Calculated properties

crystal; symmetry; functional; result
barium platinum phosphide BaPt3P; P4/nmm; DFT (r2SCAN); "interband ε_2 at 3 eV 12; interband ε_2 at 5 eV 5.6"
intermetallic ScNiPtGa; P-3m1; DFT (r2SCAN); "interband ε_2 at 3 eV 13; interband ε_2 at 5 eV 7.1"
HfZr3Au2; P4mm; DFT (r2SCAN); "interband ε_2 at 3 eV 15; interband ε_2 at 5 eV 8.5"
zirconium niobium aluminum carbide Zr3NbAl2C2; P3m1; DFT (r2SCAN); "interband ε_2 at 0.5 eV 44; interband ε_2 at 0.75 eV 33; interband ε_2 at 1 eV 25; interband ε_2 at 1.25 eV 23; interband ε_2 at 1.5 eV 21; interband ε_2 at 2 eV 15"
calcium niobium platinum germanide Ca2NbPt3Ge4; P-4m2; DFT (r2SCAN); "interband ε_2 at 3 eV 8.7; interband ε_2 at 5 eV 8.2"
S3SbSc6Se2; C2/m; DFT (r2SCAN); "interband ε_2 at 3 eV 5.5; interband ε_2 at 5 eV 6.3"
BaGe; Cmcm; DFT (r2SCAN); "interband ε_2 at 3 eV 15; interband ε_2 at 5 eV 6.0"
yttrium tantalum niobium germanide Y2TaNbGe2; P-4m2; DFT (r2SCAN); "interband ε_2 at 3 eV 18; interband ε_2 at 5 eV 8.4"
zirconium copper phosphide ZrCu2P2; Cmcm; DFT (r2SCAN); "interband ε_2 at 0.5 eV 42; interband ε_2 at 0.75 eV 48; interband ε_2 at 1 eV 37; interband ε_2 at 1.25 eV 30; interband ε_2 at 1.5 eV 29; interband ε_2 at 2 eV 23"
silver nickel telluride AgNiTe4; P2/m; r2SCAN+rVV10; "interband ε_2 at 3 eV 9.1; interband ε_2 at 5 eV 4.5"
strontium nickel iridium phosphide SrNiIrP2; I-4m2; DFT (r2SCAN); "interband ε_2 at 0.5 eV 50; interband ε_2 at 0.75 eV 31; interband ε_2 at 1 eV 24; interband ε_2 at 1.25 eV 16; interband ε_2 at 1.5 eV 11; interband ε_2 at 2 eV 6.5"
intermetallic ScRu5Ga4; P4/mmm; DFT (r2SCAN); "interband ε_2 at 0.5 eV 63; interband ε_2 at 0.75 eV 26; interband ε_2 at 1 eV 16; interband ε_2 at 1.25 eV 7.9; interband ε_2 at 1.5 eV 6.0; interband ε_2 at 2 eV 7.2"
ScRh7; Fm-3m; DFT (r2SCAN); "interband ε_2 at 3 eV 13; interband ε_2 at 5 eV 7.2"
intermetallic Y2PtGa; P4/mmm; DFT (r2SCAN); "interband ε_2 at 0.5 eV 47; interband ε_2 at 0.75 eV 54; interband ε_2 at 1 eV 47; interband ε_2 at 1.25 eV 31; interband ε_2 at 1.5 eV 28; interband ε_2 at 2 eV 14"
YBi2O4Te; P4/mmm; DFT (r2SCAN); "interband ε_2 at 3 eV 1.6; interband ε_2 at 5 eV 9.1"
LaCu2GaSi; I4mm; DFT (r2SCAN); "interband ε_2 at 0.5 eV 17; interband ε_2 at 0.75 eV 26; interband ε_2 at 1 eV 21; interband ε_2 at 1.25 eV 17; interband ε_2 at 1.5 eV 14; interband ε_2 at 2 eV 14"
intermetallic Sr2Rh4Sn3; Cmce; DFT (r2SCAN); "interband ε_2 at 0.5 eV 73; interband ε_2 at 0.75 eV 58; interband ε_2 at 1 eV 43; interband ε_2 at 1.25 eV 29; interband ε_2 at 1.5 eV 23; interband ε_2 at 2 eV 16"
palladium selenide Pd17Se15; Pm-3m; DFT (r2SCAN); "interband ε_2 at 0.5 eV 50; interband ε_2 at 0.75 eV 32; interband ε_2 at 1 eV 27; interband ε_2 at 1.25 eV 19; interband ε_2 at 1.5 eV 16; interband ε_2 at 2 eV 16"
molybdenum platinum boride Mo3PtB3; Cmcm; DFT (r2SCAN); "interband ε_2 at 0.5 eV 60; interband ε_2 at 0.75 eV 67; interband ε_2 at 1 eV 50; interband ε_2 at 1.25 eV 42; interband ε_2 at 1.5 eV 39; interband ε_2 at 2 eV 31"
intermetallic V5Ru2; C2/m; DFT (r2SCAN); "interband ε_2 at 3 eV 31; interband ε_2 at 5 eV 11"
ScRh5Zn4; P4/mmm; DFT (r2SCAN); "interband ε_2 at 3 eV 12; interband ε_2 at 5 eV 8.6"
CaY3Ru2; P4/mmm; DFT (r2SCAN); "interband ε_2 at 3 eV 8.5; interband ε_2 at 5 eV 6.2"
As3La6S2Sb; C2/m; r2SCAN+rVV10; "interband ε_2 at 3 eV 6.6; interband ε_2 at 5 eV 7.4"
Hf2RhCu; P4/mmm; DFT (r2SCAN); "interband ε_2 at 0.5 eV 46; interband ε_2 at 0.75 eV 26; interband ε_2 at 1 eV 27; interband ε_2 at 1.25 eV 23; interband ε_2 at 1.5 eV 24; interband ε_2 at 2 eV 13"